Q: What does r²SCAN+rVV10 give for the tetragonal (P42/nmc) phase of ZrO₂ doped with Er on 6.25% of cation sites, with 1.56% of the O sites vacant for charge compensation (epitaxial constraint: polar phase (111), biaxial strain +2%, orientation of lowest energy for this phase, 1 SQS, Zr₃₀Er₂O₆₃) (remark: not checked against measurements; the tetragonal cell is distorted, and is tetragonal only on average)?
A: The average high-frequency dielectric constant ε_∞ is 4.97.

Q: What does rev-vdW-DF2 give for the reaction CoCp(CO)2* + H* → Co(CO)2* + CpH* on Co(0001) (remark: this method puts whole depositions too far uphill)?
A: The surface reaction energy ΔE, each adsorbate in its own cell is 0.52 eV.

Q: What does r²SCAN+rVV10 give for one Ar atom in amorphous Si4O5N2 (at one cell's bottleneck, in a ring of 6 Si, 3 N and 3 O atoms, centred 2.01 Å from the nearest atom of the undisturbed glass, closest contact Ar to O 2.62 Å, at the transition state) (remark: a learned potential made the glass)?
A: The maximum guest harmonic frequency in the frozen-host approximation is 260 cm⁻¹ and the 2nd highest harmonic frequency of the guest (host atoms fixed) is 230 cm⁻¹.

Task: estimate the BEEF-vdW on rev-vdW-DF2 geometries result for an ordered monolayer of the phosphonic acid C10H6F17O3P (R-PO(OH)2 → RPO3* + H2, R = 1H,1H,2H,2H-perfluorodecyl) on bare Cu(100) (2.63 molecules per nm², 1 per cell) (remark: not checked against measurements).
Answer: monolayer formation energy per molecule from the uncoated substrate and the vapor (negative values favorable) -1.70 eV and work function of the bare surface 4.73 eV